Relaxed structures from a DFT study of SiMe3Cl adsorbed on bare Ru(10-10)

They can include metastable forms and reference structures, such as a clean host or a free molecule. Learned potentials proposed many of the starting structures, and made any amorphous part.

A slab (C3ClH9Ru64Si), relaxed in r2SCAN+rVV10 with the first 32 atoms held:
78
Lattice="10.788 0 0 -5.394 8.5036 0 0 0 29" pbc="T T F"
Ru 0 1.063 5
Ru 2.697 1.063 5
Ru 5.394 1.063 5
Ru 8.091 1.063 5
Ru -2.697 5.315 5
Ru 0 5.315 5
Ru 2.697 5.315 5
Ru 5.394 5.315 5
Ru -1.349 3.189 5.779
Ru 1.349 3.189 5.779
Ru 4.045 3.189 5.779
Ru 6.743 3.189 5.779
Ru -4.045 7.441 5.779
Ru -1.349 7.441 5.779
Ru 1.349 7.441 5.779
Ru 4.045 7.441 5.779
Ru 1.349 1.063 7.336
Ru 4.045 1.063 7.336
Ru 6.743 1.063 7.336
Ru 9.44 1.063 7.336
Ru -1.349 5.315 7.336
Ru 1.349 5.315 7.336
Ru 4.045 5.315 7.336
Ru 6.743 5.315 7.336
Ru 0 3.189 8.114
Ru 2.697 3.189 8.114
Ru 5.394 3.189 8.114
Ru 8.091 3.189 8.114
Ru -2.697 7.441 8.114
Ru 0 7.441 8.114
Ru 2.697 7.441 8.114
Ru 5.394 7.441 8.114
Ru 0.001 1.063 9.705
Ru 2.7 1.068 9.707
Ru 5.392 1.066 9.707
Ru 8.091 1.065 9.702
Ru -2.699 5.315 9.704
Ru 0 5.313 9.704
Ru 2.699 5.311 9.707
Ru 5.392 5.311 9.708
Ru -1.348 3.189 10.485
Ru 1.352 3.19 10.479
Ru 4.046 3.189 10.498
Ru 6.74 3.189 10.481
Ru -4.046 7.441 10.466
Ru -1.35 7.439 10.462
Ru 1.349 7.441 10.463
Ru 4.046 7.442 10.464
Ru 1.346 1.058 12.013
Ru 4.042 1.051 12.011
Ru 6.752 1.051 12.01
Ru 9.438 1.053 12.018
Ru -1.349 5.325 12.018
Ru 1.34 5.325 12.009
Ru 4.043 5.327 12.015
Ru 6.747 5.323 12.016
Ru -0.023 3.184 12.678
Ru 2.682 3.194 12.725
Ru 5.413 3.182 12.711
Ru 8.109 3.194 12.678
Ru -2.7 7.445 12.689
Ru 0.003 7.443 12.686
Ru 2.694 7.436 12.688
Ru 5.396 7.438 12.688
H 5.654 2.255 14.577
H 5.328 4.026 14.964
H 3.588 0.328 15.125
Cl 2.305 3.416 15.209
C 5.443 3.011 15.375
H 6.337 3.015 16.003
C 3.609 0.65 16.173
Si 3.9 2.473 16.261
H 2.661 0.369 16.637
H 4.417 0.109 16.674
C 3.784 3.165 17.98
H 3.915 4.248 17.978
H 2.818 2.936 18.433
H 4.564 2.729 18.61

A slab (C3ClH9Ru64Si), relaxed in r2SCAN+rVV10 with the first 32 atoms held:
78
Lattice="10.788 0 0 -5.394 8.5036 0 0 0 29" pbc="T T F"
Ru 0 1.063 5
Ru 2.697 1.063 5
Ru 5.394 1.063 5
Ru 8.091 1.063 5
Ru -2.697 5.315 5
Ru 0 5.315 5
Ru 2.697 5.315 5
Ru 5.394 5.315 5
Ru -1.349 3.189 5.779
Ru 1.349 3.189 5.779
Ru 4.045 3.189 5.779
Ru 6.743 3.189 5.779
Ru -4.045 7.441 5.779
Ru -1.349 7.441 5.779
Ru 1.349 7.441 5.779
Ru 4.045 7.441 5.779
Ru 1.349 1.063 7.336
Ru 4.045 1.063 7.336
Ru 6.743 1.063 7.336
Ru 9.44 1.063 7.336
Ru -1.349 5.315 7.336
Ru 1.349 5.315 7.336
Ru 4.045 5.315 7.336
Ru 6.743 5.315 7.336
Ru 0 3.189 8.114
Ru 2.697 3.189 8.114
Ru 5.394 3.189 8.114
Ru 8.091 3.189 8.114
Ru -2.697 7.441 8.114
Ru 0 7.441 8.114
Ru 2.697 7.441 8.114
Ru 5.394 7.441 8.114
Ru -0.001 1.063 9.705
Ru 2.697 1.062 9.703
Ru 5.396 1.06 9.707
Ru 8.088 1.058 9.707
Ru -2.695 5.315 9.704
Ru 0.002 5.319 9.708
Ru 2.695 5.319 9.707
Ru 5.394 5.317 9.704
Ru -1.348 3.189 10.466
Ru 1.348 3.188 10.464
Ru 4.045 3.189 10.463
Ru 6.744 3.191 10.462
Ru -4.046 7.441 10.484
Ru -1.347 7.441 10.48
Ru 1.348 7.441 10.498
Ru 4.042 7.44 10.479
Ru 1.35 1.073 12.018
Ru 4.037 1.075 12.01
Ru 6.746 1.075 12.012
Ru 9.442 1.068 12.013
Ru -1.353 5.307 12.016
Ru 1.351 5.302 12.015
Ru 4.054 5.305 12.009
Ru 6.743 5.305 12.018
Ru -0.002 3.193 12.688
Ru 2.7 3.193 12.688
Ru 5.391 3.187 12.686
Ru 8.095 3.184 12.689
Ru -2.715 7.436 12.678
Ru -0.019 7.447 12.71
Ru 2.711 7.436 12.726
Ru 5.417 7.446 12.678
H -0.279 8.364 14.582
H 0.061 6.594 14.964
H 7.167 1.799 15.125
Cl 3.079 7.223 15.211
C -0.061 7.608 15.378
H -0.954 7.595 16.007
C 7.15 1.477 16.174
Si 1.479 8.156 16.262
H 8.095 1.767 16.637
H 6.337 2.011 16.674
H 1.475 6.38 17.978
C 1.6 7.464 17.982
H 2.565 7.697 18.434
H 0.818 7.895 18.612

A slab (C3ClH9Ru64Si), relaxed in r2SCAN+rVV10 with the first 32 atoms held:
78
Lattice="10.788 0 0 -5.394 8.5036 0 0 0 29" pbc="T T F"
Ru 0 1.063 5
Ru 2.697 1.063 5
Ru 5.394 1.063 5
Ru 8.091 1.063 5
Ru -2.697 5.315 5
Ru 0 5.315 5
Ru 2.697 5.315 5
Ru 5.394 5.315 5
Ru -1.349 3.189 5.779
Ru 1.349 3.189 5.779
Ru 4.045 3.189 5.779
Ru 6.743 3.189 5.779
Ru -4.045 7.441 5.779
Ru -1.349 7.441 5.779
Ru 1.349 7.441 5.779
Ru 4.045 7.441 5.779
Ru 1.349 1.063 7.336
Ru 4.045 1.063 7.336
Ru 6.743 1.063 7.336
Ru 9.44 1.063 7.336
Ru -1.349 5.315 7.336
Ru 1.349 5.315 7.336
Ru 4.045 5.315 7.336
Ru 6.743 5.315 7.336
Ru 0 3.189 8.114
Ru 2.697 3.189 8.114
Ru 5.394 3.189 8.114
Ru 8.091 3.189 8.114
Ru -2.697 7.441 8.114
Ru 0 7.441 8.114
Ru 2.697 7.441 8.114
Ru 5.394 7.441 8.114
Ru -0.003 1.058 9.707
Ru 2.696 1.063 9.705
Ru 5.394 1.062 9.702
Ru 8.093 1.06 9.707
Ru -2.697 5.317 9.704
Ru 0.002 5.315 9.704
Ru 2.699 5.319 9.708
Ru 5.392 5.319 9.707
Ru -1.347 3.191 10.462
Ru 1.349 3.189 10.466
Ru 4.045 3.188 10.464
Ru 6.742 3.189 10.463
Ru -4.049 7.44 10.479
Ru -1.349 7.441 10.484
Ru 1.35 7.441 10.48
Ru 4.045 7.441 10.498
Ru 1.351 1.068 12.013
Ru 4.047 1.073 12.018
Ru 6.733 1.075 12.01
Ru 9.443 1.075 12.012
Ru -1.348 5.305 12.018
Ru 1.344 5.307 12.016
Ru 4.048 5.302 12.015
Ru 6.751 5.305 12.009
Ru 0.004 3.185 12.689
Ru 2.695 3.193 12.688
Ru 5.397 3.194 12.688
Ru 8.088 3.187 12.686
Ru -2.674 7.446 12.678
Ru -0.018 7.436 12.678
Ru 2.677 7.448 12.71
Ru 5.408 7.436 12.726
H 2.425 8.372 14.579
H 2.757 6.601 14.959
H -0.908 1.796 15.126
Cl 5.777 7.214 15.211
C 2.639 7.614 15.374
H 1.744 7.604 16.002
C -0.926 1.473 16.174
Si 4.181 8.153 16.262
H 0.022 1.757 16.636
H 9.053 2.013 16.675
H 4.165 6.376 17.975
C 4.294 7.459 17.98
H 5.258 7.688 18.436
H 3.511 7.892 18.609

A slab (C3ClH9Ru64Si), relaxed in r2SCAN+rVV10 with the first 32 atoms held:
78
Lattice="10.788 0 0 -5.394 8.5036 0 0 0 29" pbc="T T F"
Ru 0 1.063 5
Ru 2.697 1.063 5
Ru 5.394 1.063 5
Ru 8.091 1.063 5
Ru -2.697 5.315 5
Ru 0 5.315 5
Ru 2.697 5.315 5
Ru 5.394 5.315 5
Ru -1.349 3.189 5.779
Ru 1.349 3.189 5.779
Ru 4.045 3.189 5.779
Ru 6.743 3.189 5.779
Ru -4.045 7.441 5.779
Ru -1.349 7.441 5.779
Ru 1.349 7.441 5.779
Ru 4.045 7.441 5.779
Ru 1.349 1.063 7.336
Ru 4.045 1.063 7.336
Ru 6.743 1.063 7.336
Ru 9.44 1.063 7.336
Ru -1.349 5.315 7.336
Ru 1.349 5.315 7.336
Ru 4.045 5.315 7.336
Ru 6.743 5.315 7.336
Ru 0 3.189 8.114
Ru 2.697 3.189 8.114
Ru 5.394 3.189 8.114
Ru 8.091 3.189 8.114
Ru -2.697 7.441 8.114
Ru 0 7.441 8.114
Ru 2.697 7.441 8.114
Ru 5.394 7.441 8.114
Ru -0.003 1.065 9.704
Ru 2.696 1.08 9.708
Ru 5.391 1.082 9.708
Ru 8.091 1.067 9.704
Ru -2.695 5.311 9.702
Ru -0.004 5.311 9.704
Ru 2.695 5.298 9.709
Ru 5.39 5.293 9.704
Ru -1.349 3.192 10.451
Ru 1.328 3.192 10.459
Ru 4.032 3.186 10.467
Ru 6.753 3.194 10.459
Ru -4.05 7.444 10.466
Ru 1.349 7.442 10.466
Ru 4.046 7.43 10.471
Ru -1.348 7.452 10.462
Ru 1.353 1.066 12.006
Ru 4.054 1.089 12.012
Ru 6.748 1.06 12.009
Ru 9.444 1.081 12.004
Ru -1.34 5.309 11.996
Ru 1.344 5.333 11.995
Ru 4.064 5.268 12.032
Ru 6.75 5.339 12.005
Ru -0.009 3.161 12.724
Ru 8.078 3.192 12.696
Ru 0.008 7.44 12.661
Ru 2.706 7.432 12.661
Ru 5.389 7.437 12.663
Ru -2.705 7.452 12.657
Ru 2.688 3.205 12.846
Ru 5.476 3.18 12.872
H 7.967 3.461 14.546
C 6.816 3.287 14.595
Si 4.077 2.395 14.653
Cl 1.14 3.54 14.733
H -1.29 8.356 14.773
H 6.513 4.198 15.116
H 6.757 2.426 15.263
C 4.057 0.697 15.474
H 4.025 4.595 15.857
H 3.133 0.604 16.054
H 4.897 0.611 16.17
C 4.053 3.544 16.15
H 3.175 3.331 16.764
H 4.939 3.373 16.768

A slab (C3ClH9Ru64Si), relaxed in r2SCAN+rVV10 with the first 32 atoms held:
78
Lattice="10.788 0 0 -5.394 8.5036 0 0 0 29" pbc="T T F"
Ru 0 1.063 5
Ru 2.697 1.063 5
Ru 5.394 1.063 5
Ru 8.091 1.063 5
Ru -2.697 5.315 5
Ru 0 5.315 5
Ru 2.697 5.315 5
Ru 5.394 5.315 5
Ru -1.349 3.189 5.779
Ru 1.349 3.189 5.779
Ru 4.045 3.189 5.779
Ru 6.743 3.189 5.779
Ru -4.045 7.441 5.779
Ru -1.349 7.441 5.779
Ru 1.349 7.441 5.779
Ru 4.045 7.441 5.779
Ru 1.349 1.063 7.336
Ru 4.045 1.063 7.336
Ru 6.743 1.063 7.336
Ru 9.44 1.063 7.336
Ru -1.349 5.315 7.336
Ru 1.349 5.315 7.336
Ru 4.045 5.315 7.336
Ru 6.743 5.315 7.336
Ru 0 3.189 8.114
Ru 2.697 3.189 8.114
Ru 5.394 3.189 8.114
Ru 8.091 3.189 8.114
Ru -2.697 7.441 8.114
Ru 0 7.441 8.114
Ru 2.697 7.441 8.114
Ru 5.394 7.441 8.114
Ru -0.001 1.063 9.707
Ru 2.7 1.065 9.705
Ru 5.392 1.069 9.706
Ru 8.094 1.065 9.704
Ru -2.701 5.308 9.71
Ru -0.001 5.324 9.718
Ru 2.685 5.316 9.688
Ru 5.395 5.302 9.691
Ru -1.335 3.185 10.476
Ru 1.348 3.186 10.481
Ru 4.032 3.202 10.465
Ru 6.734 3.193 10.47
Ru -4.044 7.442 10.476
Ru -1.357 7.448 10.469
Ru 1.348 7.439 10.478
Ru 4.051 7.434 10.471
Ru 9.443 1.036 12.006
Ru 1.344 1.057 12.013
Ru 4.074 1.081 12.013
Ru 6.749 1.05 11.972
Ru -1.354 5.325 12.014
Ru 1.328 5.296 11.987
Ru 4.028 5.342 11.993
Ru 6.749 5.321 12.011
Ru -0.013 3.192 12.683
Ru 2.679 3.152 12.75
Ru 8.079 3.175 12.706
Ru -2.714 7.444 12.684
Ru 5.44 7.445 12.706
Ru 0.007 7.451 12.732
Ru 2.671 7.456 12.749
Ru 5.463 3.181 12.83
Si 4.167 4.665 14.242
H 7.846 2.673 14.538
C 6.717 2.925 14.578
H 2.026 2.997 14.673
Cl 1.332 7.486 14.762
H 6.345 2.002 15.034
C 2.704 3.767 15.138
H 6.675 3.752 15.284
H 5.796 6.207 15.329
H 2.032 4.537 15.525
C 4.877 5.701 15.641
H 4.143 6.458 15.931
H 3.173 3.215 15.959
H 5.097 5.09 16.522

A slab (C3ClH9Ru64Si), relaxed in rev-vdW-DF2 with the first 32 atoms held:
78
Lattice="10.8452 0 0 -5.4226 8.5487 0 0 0 29.1537" pbc="T T F"
Ru 0 1.069 5.027
Ru 2.711 1.069 5.027
Ru 5.423 1.069 5.027
Ru 8.134 1.069 5.027
Ru -2.711 5.343 5.027
Ru 0 5.343 5.027
Ru 2.711 5.343 5.027
Ru 5.423 5.343 5.027
Ru -1.356 3.206 5.81
Ru 1.356 3.206 5.81
Ru 4.066 3.206 5.81
Ru 6.779 3.206 5.81
Ru -4.066 7.48 5.81
Ru -1.356 7.48 5.81
Ru 1.356 7.48 5.81
Ru 4.066 7.48 5.81
Ru 1.356 1.069 7.375
Ru 4.066 1.069 7.375
Ru 6.779 1.069 7.375
Ru 9.49 1.069 7.375
Ru -1.356 5.343 7.375
Ru 1.356 5.343 7.375
Ru 4.066 5.343 7.375
Ru 6.779 5.343 7.375
Ru 0 3.206 8.157
Ru 2.711 3.206 8.157
Ru 5.423 3.206 8.157
Ru 8.134 3.206 8.157
Ru -2.711 7.48 8.157
Ru 0 7.48 8.157
Ru 2.711 7.48 8.157
Ru 5.423 7.48 8.157
Ru 5.423 1.067 9.749
Ru -2.712 5.345 9.75
Ru -0.002 1.064 9.753
Ru 2.71 1.069 9.752
Ru 8.136 1.067 9.753
Ru 0.002 5.343 9.75
Ru 2.713 5.346 9.754
Ru 5.421 5.347 9.753
Ru -1.354 3.208 10.513
Ru 1.356 3.206 10.516
Ru 4.067 3.205 10.514
Ru 6.777 3.206 10.513
Ru -4.071 7.48 10.53
Ru -1.356 7.481 10.532
Ru 1.359 7.481 10.531
Ru 4.067 7.48 10.549
Ru 1.359 1.073 12.072
Ru 4.069 1.079 12.076
Ru 6.769 1.08 12.069
Ru 9.493 1.082 12.072
Ru -1.355 5.333 12.076
Ru 1.351 5.335 12.075
Ru 4.069 5.33 12.074
Ru 6.787 5.333 12.068
Ru -2.686 7.485 12.743
Ru -0.019 7.476 12.743
Ru 0.003 3.202 12.755
Ru 2.709 3.209 12.755
Ru 5.426 3.21 12.755
Ru 8.132 3.204 12.753
Ru 2.691 7.488 12.77
Ru 5.436 7.475 12.791
H 2.486 8.391 14.665
H 2.73 6.617 15.138
H -0.872 1.798 15.269
Cl 5.805 7.225 15.275
C 2.66 7.658 15.504
H 1.758 7.731 16.132
C -0.886 1.453 16.318
Si 4.227 8.171 16.381
H 0.075 1.718 16.782
H 9.155 1.995 16.841
H 4.233 6.348 18.067
C 4.372 7.438 18.092
H 5.355 7.654 18.534
H 3.6 7.868 18.75

A slab (C3ClH9Ru64Si), relaxed in vdW-DF2 with the first 32 atoms held:
78
Lattice="11.1785 0 0 -5.5893 8.8114 0 0 0 30.0498" pbc="T T F"
Ru 0 1.101 5.181
Ru 2.795 1.101 5.181
Ru 5.589 1.101 5.181
Ru 8.384 1.101 5.181
Ru -2.795 5.507 5.181
Ru 0 5.507 5.181
Ru 2.795 5.507 5.181
Ru 5.589 5.507 5.181
Ru -1.398 3.304 5.988
Ru 1.398 3.304 5.988
Ru 4.191 3.304 5.988
Ru 6.987 3.304 5.988
Ru -4.191 7.71 5.988
Ru -1.398 7.71 5.988
Ru 1.398 7.71 5.988
Ru 4.191 7.71 5.988
Ru 1.398 1.101 7.602
Ru 4.191 1.101 7.602
Ru 6.987 1.101 7.602
Ru 9.782 1.101 7.602
Ru -1.398 5.507 7.602
Ru 1.398 5.507 7.602
Ru 4.191 5.507 7.602
Ru 6.987 5.507 7.602
Ru 0 3.304 8.408
Ru 2.795 3.304 8.408
Ru 5.589 3.304 8.408
Ru 8.384 3.304 8.408
Ru -2.795 7.71 8.408
Ru 0 7.71 8.408
Ru 2.795 7.71 8.408
Ru 5.589 7.71 8.408
Ru 5.589 1.098 10.049
Ru 0 5.511 10.049
Ru 0 1.099 10.053
Ru 2.792 1.101 10.053
Ru 8.386 1.102 10.052
Ru -2.797 5.508 10.052
Ru 2.797 5.508 10.052
Ru 5.589 5.511 10.053
Ru -1.397 3.306 10.837
Ru 1.397 3.306 10.837
Ru 4.193 3.302 10.838
Ru 6.985 3.303 10.837
Ru 1.405 7.71 10.849
Ru -4.197 7.709 10.86
Ru -1.407 7.71 10.85
Ru 4.196 7.71 10.858
Ru 1.4 1.108 12.453
Ru 4.195 1.107 12.46
Ru 6.983 1.107 12.458
Ru 9.777 1.109 12.453
Ru -1.395 5.504 12.459
Ru 1.394 5.502 12.458
Ru 4.188 5.498 12.452
Ru 6.991 5.497 12.452
Ru -0.003 3.304 13.142
Ru 2.795 3.305 13.144
Ru 5.589 3.308 13.146
Ru 8.386 3.305 13.144
Ru -2.77 7.711 13.14
Ru 0.001 7.711 13.142
Ru 2.767 7.71 13.137
Ru 5.587 7.711 13.179
H 8.989 1.243 15.709
H 0.89 1.929 15.748
Cl 5.623 7.388 15.872
C 9.064 0.887 16.739
C 0.946 1.579 16.782
H 8.329 0.089 16.877
H 1.948 1.176 16.947
Si 10.8 0.3 17.139
H 8.794 1.716 17.401
H 0.811 2.445 17.439
C 5.341 8.411 18.881
H 4.611 7.616 19.044
H -4.842 8.007 19.074
H 10.738 0.391 19.613

A slab (C3ClH9Ru64Si), relaxed in rev-vdW-DF2 with the first 32 atoms held:
78
Lattice="10.8452 0 0 -5.4226 8.5487 0 0 0 29.1537" pbc="T T F"
Ru 0 1.069 5.027
Ru 2.711 1.069 5.027
Ru 5.423 1.069 5.027
Ru 8.134 1.069 5.027
Ru -2.711 5.343 5.027
Ru 0 5.343 5.027
Ru 2.711 5.343 5.027
Ru 5.423 5.343 5.027
Ru -1.356 3.206 5.81
Ru 1.356 3.206 5.81
Ru 4.066 3.206 5.81
Ru 6.779 3.206 5.81
Ru -4.066 7.48 5.81
Ru -1.356 7.48 5.81
Ru 1.356 7.48 5.81
Ru 4.066 7.48 5.81
Ru 1.356 1.069 7.375
Ru 4.066 1.069 7.375
Ru 6.779 1.069 7.375
Ru 9.49 1.069 7.375
Ru -1.356 5.343 7.375
Ru 1.356 5.343 7.375
Ru 4.066 5.343 7.375
Ru 6.779 5.343 7.375
Ru 0 3.206 8.157
Ru 2.711 3.206 8.157
Ru 5.423 3.206 8.157
Ru 8.134 3.206 8.157
Ru -2.711 7.48 8.157
Ru 0 7.48 8.157
Ru 2.711 7.48 8.157
Ru 5.423 7.48 8.157
Ru 2.701 5.343 9.737
Ru 5.423 5.332 9.739
Ru -0.001 1.068 9.753
Ru 2.715 1.07 9.753
Ru 5.421 1.074 9.752
Ru 8.136 1.07 9.75
Ru -2.715 5.337 9.757
Ru -0.001 5.35 9.762
Ru -1.343 3.202 10.527
Ru 1.355 3.203 10.531
Ru 4.055 3.217 10.52
Ru 6.77 3.21 10.523
Ru -4.065 7.482 10.525
Ru -1.363 7.486 10.52
Ru 1.355 7.477 10.53
Ru 4.071 7.474 10.523
Ru 6.785 1.056 12.03
Ru 1.335 5.323 12.046
Ru 9.493 1.044 12.064
Ru 1.353 1.065 12.071
Ru 4.095 1.084 12.071
Ru -1.361 5.353 12.072
Ru 4.052 5.369 12.053
Ru 6.783 5.351 12.072
Ru -0.015 3.208 12.749
Ru 2.693 3.171 12.812
Ru 8.122 3.192 12.771
Ru -2.729 7.484 12.751
Ru 0.007 7.488 12.797
Ru 2.686 7.492 12.814
Ru 5.468 7.486 12.768
Ru 5.492 3.197 12.892
Si 4.199 4.689 14.318
H 7.89 2.68 14.613
C 6.754 2.932 14.645
H 2.046 3.002 14.743
Cl 1.339 7.523 14.826
H 6.372 2.001 15.097
C 2.734 3.771 15.214
H 6.704 3.764 15.359
H 5.838 6.225 15.424
H 2.059 4.541 15.619
C 4.911 5.718 15.735
H 3.215 3.207 16.029
H 4.173 6.48 16.03
H 5.125 5.091 16.616

A slab (C3ClH9Ru64Si), relaxed in vdW-DF2 with the first 32 atoms held:
78
Lattice="11.1785 0 0 -5.5893 8.8114 0 0 0 30.0498" pbc="T T F"
Ru 0 1.101 5.181
Ru 2.795 1.101 5.181
Ru 5.589 1.101 5.181
Ru 8.384 1.101 5.181
Ru -2.795 5.507 5.181
Ru 0 5.507 5.181
Ru 2.795 5.507 5.181
Ru 5.589 5.507 5.181
Ru -1.398 3.304 5.988
Ru 1.398 3.304 5.988
Ru 4.191 3.304 5.988
Ru 6.987 3.304 5.988
Ru -4.191 7.71 5.988
Ru -1.398 7.71 5.988
Ru 1.398 7.71 5.988
Ru 4.191 7.71 5.988
Ru 1.398 1.101 7.602
Ru 4.191 1.101 7.602
Ru 6.987 1.101 7.602
Ru 9.782 1.101 7.602
Ru -1.398 5.507 7.602
Ru 1.398 5.507 7.602
Ru 4.191 5.507 7.602
Ru 6.987 5.507 7.602
Ru 0 3.304 8.408
Ru 2.795 3.304 8.408
Ru 5.589 3.304 8.408
Ru 8.384 3.304 8.408
Ru -2.795 7.71 8.408
Ru 0 7.71 8.408
Ru 2.795 7.71 8.408
Ru 5.589 7.71 8.408
Ru 2.787 5.508 10.041
Ru 5.588 5.494 10.04
Ru -0.004 1.101 10.05
Ru 2.8 1.102 10.053
Ru 5.587 1.112 10.051
Ru 8.387 1.099 10.052
Ru -2.796 5.504 10.058
Ru -0.001 5.514 10.064
Ru 4.182 3.324 10.848
Ru 6.981 3.308 10.838
Ru -4.193 7.709 10.843
Ru -1.401 7.719 10.848
Ru -1.389 3.3 10.856
Ru 1.397 3.3 10.852
Ru 1.397 7.707 10.852
Ru 4.195 7.69 10.857
Ru 1.388 1.093 12.444
Ru 4.234 1.124 12.449
Ru 6.983 1.095 12.396
Ru 9.792 1.07 12.439
Ru 1.377 5.487 12.417
Ru 6.993 5.506 12.445
Ru -1.4 5.521 12.451
Ru 4.17 5.524 12.483
Ru -0.008 3.31 13.132
Ru 8.376 3.28 13.149
Ru -2.815 7.712 13.136
Ru 2.77 3.251 13.177
Ru 0.003 7.717 13.193
Ru 2.771 7.743 13.205
Ru 5.644 7.721 13.155
Ru 5.669 3.32 13.339
Si 4.333 4.802 14.816
H 8.035 2.787 15.103
C 6.926 3.003 15.165
Cl 1.391 7.743 15.311
H 2.277 3.167 15.379
H 6.526 2.079 15.59
C 2.926 3.934 15.844
H 6.013 6.42 15.816
H 6.851 3.825 15.872
H 2.259 4.704 16.24
C 5.108 5.916 16.164
H 4.377 6.675 16.459
H 3.427 3.418 16.671
H 5.356 5.326 17.052
